Calculated properties

1. GaN(10-10) surface carrying 2.0 adsorbed hydrogen atoms per nm², with no adsorbates beforehand, 0.99 nm² slab cell: rev-vdW-DF2//r2SCAN+rVV10 shift of the vacuum level from the unmodified surface, relative to the potential deep in the slab -0.07 eV